First-principles data

NaCuNi2F8 (Cmmm) | r2SCAN+U | calculated E_gap 0.80 eV
In2Sb (No. 164) | r2SCAN+rVV10 | calculated E_gap 0.00 eV
Ca10Bi3Sb3 (P-62m) | DFT-HSE06 | calculated E_gap 0.00 eV
CsLiGeP2 (C2/m) | r2SCAN+rVV10 | calculated E_gap 0.37 eV